According to DFT (PBEsol), the (11-20) Cd2AsCl surface (R3m) (4.4 Å film) has a VBM depth below vacuum of 5.59 eV.